{"compound": "Ru(0001)-(1×1)-H with H in all fcc hollows", "system": "C atom (in C8H25MoN4; bonded to 3 H and N; one of 8 alike) of reacted Mo(NMe2)4 (turned into C8H25MoN4 (with H from the slab, on Ru)), surface coverage 0.99 nm⁻²", "method": "r2SCAN on r2SCAN+rVV10 geometries", "remark": "other products may be lower", "atoms-in-molecules (AIM) charge on C in the ground state [e]": 0.31, "Bader atomic charge q(C) in the core-hole final state, hole charge counted [e]": -0.77, "Bader electron gain ΔN of the adsorbate in response to core ionization (overestimates the transferred charge)": 0.65, "initial-state C 1s CLS range over like atoms (max − min) [eV]": 1.00}